Mg2Cu3P [R-3m] was studied in HISS, where its D(E) averaged from about 0.2 eV below to about 0.2 eV above EF equals 0.225 states/eV per atom.

cubic Li6PO5Cl [F-43m] was studied in DFT (r2SCAN), where its cell volume per atom equals 10.6 Å^3/atom.

orthorhombic Ca2PdPtGe6 [Amm2] was studied in PET-OMat-S (machine-learned potential), where its shear modulus (VRH average) equals 17.32 GPa, its modulus of elasticity (Hill average) equals 48.23 GPa, its highest Γ-point phonon frequency of the simulation cell equals 241.8 cm⁻¹, its Hill-averaged Poisson ratio equals 0.393, its polycrystalline longitudinal elastic wave velocity vl equals 3.839 km s⁻¹ and its polycrystalline shear wave velocity equals 1.615 km s⁻¹.

Within PBEsol+DMFT, tetragonal Hf3Ni [P4/mmm] is found to have a maximum dynamically screened moment of a d shell in the paramagnetic state of 0.087 μ_B, a maximum equal-time d-shell moment of 1.035 μ_B and a quasiparticle mass enhancement 1/Z of 1.076.

Within SevenNet-l3i5 (machine-learned potential), tetragonal Ca2OTe [I-42d] (remark: doubtful: the cell is unstable against strain in DFT) is found to have a C11 of 101.7 GPa, a C12 of 33.78 GPa, a C13 of 31.67 GPa, a C33 of 46.77 GPa and a C44 of 19.48 GPa.

Within SevenNet-0 (machine-learned potential), monoclinic TaCrIr10 [C2/m] is found to have a ΔHf of -0.27 eV atom⁻¹.

IrSi2 [I4/mcm] was studied in r²SCAN+rVV10, where its cell volume per atom equals 14.2 Å^3/atom.

monoclinic Zn2As3Br [C2/c] was studied in TASK, where its conduction-band effective mass equals 0.32 m0.

tetragonal TiCu4ZnAl2 [P4/mmm] was studied in DFT (PBEsol), where its cell volume per atom equals 13.0 Å^3/atom.

Within DFT (r2SCAN), triclinic Mg4Hg2Te3S3 [P1] is found to have a ΔHf of -0.93 eV atom⁻¹.

Within hybrid DFT (HSE06), trigonal LaMnSbO6 [P312] ((10-10)-plane biaxial strain: -3%) is found to have a cell volume per atom of 12.7 Å^3/atom.

monoclinic Hf2ZrTi3N6 [C2/m] was studied in hybrid DFT (HSE06), where its ΔHf equals -1.77 eV atom⁻¹.

Within MS-PBEl, tetragonal AgBSe2 [I-42d] is found to have a computed Eg (direct) of 1.991 eV.

Within HISS, hexagonal InBr2I [P63/mmc] is found to have a conduction-band effective mass of 0.67 m0.

Within PET-OMAD-S (machine-learned potential), tetragonal Hf2N2O [I4/mmm] is found to have a shear modulus (VRH average) of 41.15 GPa, a modulus of elasticity (Hill average) of 114.0 GPa, a C11 of 205.0 GPa, a C12 of 143.0 GPa, a C13 of 134.7 GPa and a C33 of 270.0 GPa.

Within hybrid DFT (HSE06), LaAlGa2O6 [R-3] is found to have a computed Eg (direct) of 5.619 eV.